Calculated properties

According to transition-state theory on HSE06-D3(BJ)//r2SCAN+rVV10, the reaction O-H* + Mo(NtBu)2(NMe2)2 → O-Mo(NtBu)(NHtBu)(NMe2)2* (Mo(NtBu)2(NMe2)2 = bis(tert-butylimido)bis(dimethylamido)molybdenum) on amorphous Al2O3 with 7.2 OH per nm² (2.22 nm² cell, gas at 10 Pa) (remark: r2SCAN+rVV10 missed its lab check on sticking probabilities; a lower path may exist; a proton moves first, over the path's highest saddle; includes a surface proton's move; one patch of a glass that a learned potential made; the slab has a lower form) has a log10 of the forward rate constant from the adsorbed state (s⁻¹) at 250 °C of 12.8.